4H-SiC (10-10), 8.0 Å film, hydrogen-capped | revPBE+D3(BJ) | conduction band minimum below the vacuum level: 2.2 eV